At the r2SCAN+rVV10 level, rhombohedral Sn2YbP2 (R-3m) shows a net moment of 0.00 μB per atom.

At the r2SCAN+rVV10 level, rhombohedral InGeTe2 (R-3m) shows a net moment of 0.00 μB per atom.

At the r2SCAN+rVV10 level, tetragonal SnCdLi2Te4 (I-42m) shows a net moment of 0.00 μB per atom.

At the HSE06 level, monoclinic LaLi2GeN3 (C2/m) shows a net moment of 0.00 μB per atom.

At the r2SCAN+U+rVV10 level, Bi2CoO3(SO4) (Pbcm) shows a net moment of 0.00 μB per atom.

According to r2SCAN, tetragonal MoW3Ge (P4/nmm) has a net moment of 0.00 μB per atom.

At the r2SCAN level, perovskite SrHfS3 (Pnma) shows a net moment of 0.00 μB per atom.

According to r2SCAN, NdSmGa2O6 (P21/m) (remark: 4f moments left out) has a net moment of 0.00 μB per atom.

According to vdW-DF-cx, rhombohedral Bi2Ti2N (R-3m) has a net moment of 0.00 μB per atom.

At the r2SCAN+rVV10 level, trigonal ZnCdI4 (P-3m1) shows a net moment of 0.00 μB per atom.

According to r2SCAN, monoclinic GaCoNb4 (Pm) has a net moment of 0.00 μB per atom.

According to rev-vdW-DF2, hexagonal KXe34Cl (P-6m2) has a net moment of 0.00 μB per atom.

At the r2SCAN+rVV10 level, rhombohedral Sc6S7 (R-3) shows a net moment of 0.00 μB per atom.

According to HSEsol, Cs20RhAs3S16F8 (Amm2) has a net moment of 0.00 μB per atom.

At the r2SCAN+U level, monoclinic Ni8La12O27 (Cm) shows a net moment of 0.00 μB per atom.

At the r2SCAN level, orthorhombic Pt3IrSi2 (Pmn21) shows a net moment of 0.00 μB per atom.